Task: estimate the DFT-PBEsol result for rocksalt BaTe.
Answer: average electronic part of the relative permittivity 6.243, n∞ (orientational average) 2.499 and signed birefringence (nε − nω) 0.000
Experimentally, BaTe (Fm-3m) has an electronic permittivity of 5.66 (rock-salt) and a refractive index of 2.44 (at 589 nm).

Task: estimate the TM result for Sc2ZrN2 in Immm.
Answer: D(E) averaged from about 0.4 eV below to about 0.4 eV above EF 0.477 states/eV per atom

Q: What does DFT-PBEsol give for CaLiAs in P63/mmc?
A: The me* is 0.45 m₀.

Q: What does DFT-HSE06 give for SnAlMn in Pnma ((001) biaxial strain, ε = -1.6%)?
A: The mean atomic volume is 15 A^3/atom.

Q: What does GFN1-xTB (tight binding) give for Ga4P3Bi in R3m?
A: The mean atomic volume is 26 A^3/atom.

Q: What does DFT-r2SCAN give for ordered Ta0.2Nb0.8 in R-3m (remark: without LO-TO splitting)?
A: The maximum zone-center phonon frequency (no LO-TO splitting) is 189 cm-1.

Q: What does HSE06+D3(BJ) give for α-Bi2SeO5 in Aem2 (+4.5% biaxial strain in the (001) plane)?
A: The computed band gap is 4.2 eV.

Q: What does r2SCAN+rVV10 give for Ni2MoHfGe4 in P4mm (remark: doubtful: it includes the strain energy of another functional's geometry)?
A: The heat of formation is -0.3 eV per atom.